When the first transition state for NH3-assisted hydrolysis of the Ge–Si bond in Ge(SiH3)2(OH)-SiH3 (SiGe cluster model) in aqueous solution (3 further explicit waters, etchant at 1 mol/L, associative path; at this point: Ge-O forms and H transfer) is calculated with ωB97M-V/SMD//B3LYP-D4, the Ge-Si Wiberg bond order (bond to the leaving group) is 0.96, the IAO atomic charge at the Ge centre is 0.32 e, the IAO charge q(Si) of the leaving atom is 0.43 e and the Wiberg bond order (WBO) of the forming germanium–oxygen bond is 0.14. We ran ωB97M-V/SMD//B3LYP-D4 on the second transition state in the aqueous oxidation of the Ge-Si bond of GeH2(OH)-SiH3 (a cluster model of SiGe) by peracetic acid with HF (3 further explicit waters, etchant at 1 mol/L, its parts already together, multistep oxidation; at this point: Ge-O forms, Ge-Si breaks, O-O breaks and 3 H transfers) and found that its Ge-Si Wiberg bond order (bond to the leaving group) is 0.71, its IAO atomic charge at the Ge centre is 0.53 e, its IAO charge q(Si) of the leaving atom is 0.71 e and its Wiberg bond order (WBO) of the forming germanium–oxygen bond is 0.16. We ran ωB97M-V/SMD//B3LYP-D4 on the first transition state for H3PO4-assisted hydrolysis of the Ge–Si bond in GeH2(OH)-SiH3 (SiGe cluster model) in aqueous solution (3 further explicit waters, etchant at 1 mol/L, direct path with no adduct; at this point: Ge-O forms, Ge-Si breaks and H transfer) and found that its Ge-Si Wiberg bond order (bond to the leaving group) is 0.17, its IAO atomic charge at the Ge centre is 1.12 e, its IAO charge q(Si) of the leaving atom is -0.27 e and its Wiberg bond order (WBO) of the forming germanium–oxygen bond is 0.66. We ran ωB97M-V/SMD//B3LYP-D4 on the first intermediate in the aqueous oxidation of the Ge-Si bond of Ge(OH)3-SiH3 (a cluster model of SiGe) by H2O2 with F⁻ (3 further explicit waters, etchant at 1 mol/L, its parts already together, multistep oxidation; at this point: with the bond whole) and found that its Ge-Si Wiberg bond order (bond to the leaving group) is 0.84, its IAO atomic charge at the Ge centre is 1.25 e and its IAO charge q(Si) of the leaving atom is 0.58 e. When the second transition state in the aqueous oxidation of the Ge-Si bond of GeH(OH)2-SiH3 (a cluster model of SiGe) by H2O2 with NH3 (3 further explicit waters, etchant at 1 mol/L, its parts already together, multistep oxidation; at this point: Ge-O forms, Ge-Si breaks, O-O breaks and 2 H transfers) is calculated with ωB97M-V/SMD//B3LYP-D4, the Ge-Si Wiberg bond order (bond to the leaving group) is 0.43, the IAO atomic charge at the Ge centre is 0.74 e, the IAO charge q(Si) of the leaving atom is 0.81 e and the Wiberg bond order (WBO) of the forming germanium–oxygen bond is 0.15. When the first intermediate species in the mechanism by which HF2⁻ splits the Ge–Si linkage of GeH2F–SiH3 (a molecular cluster model of SiGe) in water (3 further explicit waters, etchant at 1 mol/L, associative path; at this point: adduct) is calculated with ωB97M-V/SMD//B3LYP-D4, the Ge-Si Wiberg bond order (bond to the leaving group) is 0.98, the IAO atomic charge at the Ge centre is 0.70 e and the IAO charge q(Si) of the leaving atom is 0.42 e. When the intermediate in the aqueous oxidation of the Ge-Si bond of GeH2(OH)-SiH3 (a cluster model of SiGe) by H2O2 with NH3 (3 further explicit waters, etchant at 1 mol/L, its parts already together, multistep oxidation; at this point: with the bond whole) is calculated with ωB97M-V/SMD//B3LYP-D4, the Ge-Si Wiberg bond order (bond to the leaving group) is 0.92, the IAO atomic charge at the Ge centre is 0.57 e and the IAO charge q(Si) of the leaving atom is 0.56 e. We ran ωB97M-V/SMD//B3LYP-D4 on the third transition state in the aqueous oxidation of the Ge-Si bond of Ge(SiH3)2(OH)-SiH3 (a cluster model of SiGe) by H2O2 with HCl (3 further explicit waters, etchant at 1 mol/L, its parts already together, multistep oxidation; at this point: Ge-O forms, O-O breaks and 2 H transfers) and found that its Ge-Si Wiberg bond order (bond to the leaving group) is 0.21, its IAO atomic charge at the Ge centre is 0.06 e, its IAO charge q(Si) of the leaving atom is 0.91 e and its Wiberg bond order (WBO) of the forming germanium–oxygen bond is 0.14. When transition state 3 along the aqueous-phase H2O2 oxidation pathway of the Ge-Si bond in cluster GeH2(SiH3)-SiH3, representing SiGe (6 further explicit waters, etchant at 1 mol/L, multistep oxidation; at this point: Ge-O forms, O-O breaks and H transfer) is calculated with ωB97M-V/SMD//B3LYP-D4, the Ge-Si Wiberg bond order (bond to the leaving group) is 0.23, the IAO atomic charge at the Ge centre is -0.36 e, the IAO charge q(Si) of the leaving atom is 0.91 e and the Wiberg bond order (WBO) of the forming germanium–oxygen bond is 0.06. We ran ωB97M-V/SMD//B3LYP-D4 on the second transition state in the aqueous oxidation of the Ge-Si bond of Ge(OH)3-SiH3 (a cluster model of SiGe) by peracetic acid (3 further explicit waters, etchant at 1 mol/L, multistep oxidation; at this point: Ge-O forms, O-O breaks and H transfer) and found that its Ge-Si Wiberg bond order (bond to the leaving group) is 0.13, its IAO atomic charge at the Ge centre is 0.97 e, its IAO charge q(Si) of the leaving atom is 0.95 e and its Wiberg bond order (WBO) of the forming germanium–oxygen bond is 0.23.